Simulation summary

| formula | functional | result |
|---|---|---|
| SrS2(100) [I4/mcm]/BiOCl(001) [P4/nmm] interface, fit 2 | r2SCAN+rVV10 with HSE06 band edges | valence band step from BiOCl to SrS2 3.11 eV; conduction band step from BiOCl to SrS2 2.12 eV |
| Sr3P2O8(0001) [R-3m]/TiO2(101) [P42/mnm] interface | r2SCAN+rVV10 with HSE06 band edges | valence band step from TiO2 to Sr3P2O8 1.66 eV; conduction band step from TiO2 to Sr3P2O8 5.82 eV |